Computed values

Formula	System	Theory	Remark	Principal ⁶⁹Ga hyperfine value (smallest in size) [MHz]	Principal ⁶⁹Ga hyperfine value (middle in size) [MHz]	Principal ⁶⁹Ga hyperfine value (largest in size) [MHz]
GaN	Mn dopant on a Ga site, charge +2, spin 1, about C3v symmetry, nucleus: Ga with 4 N at 1.94 to 1.96 Å, 5.53 Å from the atom with the most spin, mean of 3 alike	HSE06	the isotropic part lacks core polarization	1.88	1.91	2.27